Calculated properties

formula & space group & system & theory & remark & result \\
\hline
(110) tetragonal ordered PdIn$_{0.75}$Al$_{0.25}$ surface & #123 & 4.4 Å film & HSE12 & - & E$_{vac}$ − E$_F$ 4.54 eV \\
(101) tetragonal Ga$_5$YLa$_4$ surface & #123 & 7.2 Å film & HSE06 & - & E$_{vac}$ − E$_F$ 3.32 eV \\
PuNiC2 & Amm2 & (010) surface, 9.0 Å film & rVV10 & - & surface energy 2.08 J/m² \\
monoclinic Zn$_3$Cd$_3$Se$_5$Te & #8 & - & r²SCAN & - & lattice parameter a 14.07 Å; lattice parameter b 4.220 Å; unit-cell parameter c 11.93 Å \\
Ba3ZrTa2O9 & P4/mmm & S substituting for O (site 2 of 4), 1 in 18 & SevenNet-l3i5 (machine-learned potential) & - & substitution energy 3.60 eV \\
Ba3Pt7Pd2 & C2/m & - & HSE06 & - & N(E) within ~0.4 eV of E$_F$ 0.395 states/eV per atom \\
monoclinic ordered Rb$_{0.4}$Na$_{0.6}$Br & #12 & - & r²SCAN & - & CBM effective mass 0.37 m_e \\
orthorhombic ordered Mg$_{0.4}$Zn$_{0.6}$S$_{0.8}$Se$_{0.2}$ & #44 & neutral Zn vacancy defect (site 1 of 3), 30-atom cell & r2SCAN+D4 & - & total magnetic moment per cell 2 μB; maximum local spin moment 0.313 μB \\
(11$\bar{2}$0) hexagonal PdBaP surface & #194 & 10.4 Å film & HSE06 & doubtful: it includes the strain energy of another functional's geometry & surface energy 0.86 J/m² \\
hexagonal Rh$_6$SrSbAs$_3$ & #187 & - & PBEsol & - & N(E) within ~0.4 eV of E$_F$ 0.497 states/eV per atom \\
monoclinic Ga$_2$MgSe$_2$Te$_2$ & #5 & - & PET-OMat-S+D3(BJ) (machine-learned potential) & - & shear modulus (VRH average) 18.31 GPa; aggregate Young's modulus Y (VRH) 46.81 GPa; Poisson's ratio (Voigt–Reuss–Hill average) 0.279; aggregate compressional wave velocity V$_P$ 3.498 km/s; S-wave velocity of the polycrystalline material 1.938 km/s; Θ$_D$ (elastic) 211.5 K \\
Nb3Cr & C2/m & - & PET-OMat-S (machine-learned potential) & - & shear modulus (VRH average) 24.47 GPa; aggregate Young's modulus Y (VRH) 70.29 GPa; Poisson's ratio (Voigt–Reuss–Hill average) 0.436; aggregate compressional wave velocity V$_P$ 5.123 km/s; S-wave velocity of the polycrystalline material 1.724 km/s; Θ$_D$ (elastic) 228.5 K \\
(10$\bar{1}$0) hexagonal CuTi$_6$Te$_2$ surface & #189 & 18.3 Å film & LDA & - & E$_{vac}$ − E$_F$ 3.73 eV \\
K2CdGeSe3S & Cm & - & PET-OMat-S (machine-learned potential) & - & S-wave velocity of the polycrystalline material 1.613 km/s; Θ$_D$ (elastic) 175.5 K \\
monoclinic Al$_3$Ni$_7$ & #12 & neutral Al vacancy defect (next to 2 Al and 10 Ni), 30-atom cell & HSE12s & - & N(E) within ~0.4 eV of E$_F$ 0.488 states/eV per atom \\
monoclinic Al$_3$Ga$_3$NAs$_5$ & #6 & neutral Al antisite on the As site (site 1 of 5), 24-atom cell & PBEsol & - & N(E) within ~0.4 eV of E$_F$ 0.182 states/eV per atom \\